DFT results

β-silicon nitride, point defect Hf_Si, spin-polarized, total moment 1 μB at charge state -1 and 0 μB at charge state -2 by DFT (r2SCAN) (remark: this method missed its lab check) → transition level above valence band (-1/-2) 4.44 eV, transition level below conduction band (-1/-2) 0.55 eV
alpha-aluminum oxide, point defect P_O, direction-averaged, q = -1, n_def = 1e20 cm⁻³, carrier-phonon scattering not included by PBEsol (partly with r²SCAN force constants) + T-matrix and Boltzmann transport (remark: the same calculation in r2SCAN missed its lab check on dopants that give free carriers; the defect's scattering is probably a little low) → lattice thermal conductivity at 200 K 44.3 W/(m K), lattice thermal conductivity at 400 K 20.2 W/(m K), lattice thermal conductivity at 600 K 13.8 W/(m K)
freestanding (-101)-oriented monoclinic Hf0.5Zr0.5O2 (P21/c) thin film with a thickness of 8 cation layers, alternate-plane Hf/Zr ordering, 1 O_ads (peroxo) per 35 Å² on each side by r²SCAN+rVV10 (remark: not checked against measurements) → mean cation Bader charge in cation layer 1 (counted from the face with the higher vacuum level) 2.60 e, mean cation Bader charge in cation layer 2 (counted from the face with the higher vacuum level) 2.67 e, mean cation Bader charge in cation layer 3 (counted from the face with the higher vacuum level) 2.66 e, mean cation Bader charge in cation layer 4 (counted from the face with the higher vacuum level) 2.66 e, mean cation Bader charge in cation layer 5 (counted from the face with the higher vacuum level) 2.66 e, mean cation Bader charge in cation layer 6 (counted from the face with the higher vacuum level) 2.66 e
atomic C adsorbed on Al/Ni-terminated NiAl(110) precovered with 10.7 O per nm², 0.94 nm² cell by optB88-vdW//rev-vdW-DF2 (remark: the same calculation in rev-vdW-DF2 missed its lab check on clean surfaces; the surface itself rearranges) → formation energy (against CH4(g) and H2(g)) 2.08 eV, change in adsorption energy from the clean surface (positive if weaker) 0.08 eV
a-InGaZnO (In:Ga:Zn = 2:2:1), Zn atom (bonded to 4 O at 1.90 to 2.02 Å), sample 5, generated by quenching, no defect introduced by DFT (r2SCAN) (remark: such values missed their lab check; a learned potential made the glass) → quadrupole coupling C_Q of ⁶⁷Zn -13.8 MHz, field-gradient asymmetry η 0.52
gold (Au) (space group Fm-3m, No. 225), Pd_Au at the (111) intrinsic stacking fault, referenced to the corresponding site in the bulk crystal by PBEsol on rescaled r²SCAN geometries (VASP) (remark: not checked against measurements) → site energy (1.2 Å from the fault's middle, in hexagonal stacking) 0.066 eV, site energy (3.6 Å from the fault's middle, in cubic stacking) 0.031 eV, site energy (6.0 Å from the fault's middle, in cubic stacking) 0.009 eV
a-InGaZnO (In:Ga:Zn = 2:1:2), O atom (bonded to 2 In and 2 Zn; 2.90 Å from the defect) at an O vacancy (charge +2; the missing O was bonded to 2 In and 1 Zn; nearest metals In at 2.3 Å, In at 2.4 Å, Zn at 2.8 Å, In at 2.8 Å and In at 3.1 Å) by LAK on r²SCAN geometries (remark: such values missed their lab check; a learned potential made the glass) → quadrupole coupling C_Q of ¹⁷O 3.12 MHz
180° DW on (10-10) in wurtzite-type CdS, IDB* running along the zigzag direction by HSE06 on r²SCAN+rVV10 geometries (remark: not checked against measurements; small changes of the gap are unreliable) → calculated band gap (of a single domain, on the supercell's k-mesh) 2.2 eV, calculated band gap (with the walls, on the supercell's k-mesh) 2.2 eV, valence band edge relative to a single domain's 0.01 eV, conduction band edge relative to a single domain's 0.03 eV
Si(100)-(2×1), with one Cl on each dimer atom, etch step (*Si)SiCl3 + HCl(g) → *SiH + SiCl4(g) (HCl breaking the last Si-Si back bond; once the site has reacted with 2 HCl), 1.18 nm² cell by rev-vdW-DF2//r²SCAN+rVV10 (remark: r2SCAN+rVV10 missed its lab check on barriers; a higher saddle may lie on the way; a lower path may exist; includes the strain of a crowded layer; other bonds change too) → activation barrier (from the adsorbed state) 1.58 eV, transition-state energy (relative to the separated reactants) 1.43 eV, reverse barrier (from the adsorbed products) 3.25 eV, overall barrier (largest rise from any state to a later one, desorption included) 1.58 eV
H_i defect in amorphous Ga-Zn oxide, cation ratio Ga:Zn = 1:5, N = 150 atoms, sample 5 by r²SCAN + transition-state theory (remark: a learned potential made the glass; the activation energy is too high, to judge by measurements) → log10 of the defect's diffusivity in cm²/s (at 100 °C, Fermi level at the conduction band minimum, with trapping at charge -1) -17.0, log10 of the defect's diffusivity in cm²/s (at 200 °C, Fermi level at the conduction band minimum, with trapping at charge -1) -13.5, log10 of the defect's diffusivity in cm²/s (at 300 °C, Fermi level at the conduction band minimum, with trapping at charge -1) -11.2, log10 of the defect's diffusivity in cm²/s (at 400 °C, Fermi level at the conduction band minimum, with trapping at charge -1) -9.6
thermal ALD of Mo on Mo(110) using Mo(N(CH3)2)4 and H2, doses: 10 Pa for 2 s then 100 Pa for 10 s, with 5 s purges by a mean-field microkinetic model on RPBE//rev-vdW-DF2 (worse than guessing on published processes) (remark: this model missed its lab check; the model has no sink for the precursor's carbon, so any that stays limits growth; saturation is unsure, as dense layers rebuild the surface; no growth of Mo, with solid Mo2C favoured; that may be false, as this functional puts deposition too far uphill) → net Mo growth per cycle (100 °C) 0.00 atoms/nm², net Mo growth per cycle (200 °C) 0.00 atoms/nm², net Mo growth per cycle (300 °C) 0.00 atoms/nm², net Mo growth per cycle (400 °C) 0.00 atoms/nm²
aqueous-phase Ge–H bond breaking by the NH2O⁻ ion in GeH(GeH3)2-H (a molecular model of germanium), 3 extra explicit H2O, [etchant] = 1 M, direct route, no adduct by LC-ωPBE-D3(BJ)/SMD//B3LYP-D4 (remark: this method missed its lab check) → Gibbs energy of the reactant complex relative to the separated reactants (25 °C) 18.9 kJ/mol, Gibbs energy of the transition state relative to the separated reactants (Ge-O forms, Ge-H breaks and 2 H transfers, 25 °C) 132.2 kJ/mol, Gibbs energy of the product complex relative to the separated reactants (25 °C) 35.7 kJ/mol
interstitial In solute atom in organically modified silicate glass (SiCOH) with two methyl groups to every three Si, in charge state +2, E_F = (E_VBM + E_CBM)/2, averaged over the most favourable site per cell by r²SCAN+rVV10 on r²SCAN geometries (remark: not checked against measurements; the glass is a bond-switching model) → solution energy (against bulk In) 4.22 eV, solution energy (against a free In atom) 1.58 eV
process GeH3I(g) + e⁻ → GeH3(g) + I⁺(g) + 2e⁻ by B2GP-PLYP-D3(BJ)//ωB97X-D3(BJ) (remark: not checked against measurements) → thermochemical threshold energy at 0 K 13.12 eV
a-HfO2/a-InGaZnO4 stack, mean line of the regular O atoms inside the amorphous HfO2 in a stack by r²SCAN ΔSCF on HSE06 geometries (remark: one small model of the interface; the band offset between the layers probably has the wrong sign) → core-level O 1s binding energy (from the valence band maximum of amorphous InGaZnO4, calibrated to one measured line) 527.91 eV
initially bare anatase TiO2(101), after replacing 2.6 O per nm² by S, reaction O(surface) + 1/2 S2(g) → S(surface) + 1/2 O2(g), periodic surface cell, 1.16 nm² in area by HSE06//r²SCAN+rVV10 (remark: not checked against measurements) → mean reaction energy (from zero up to this coverage) 1.89 eV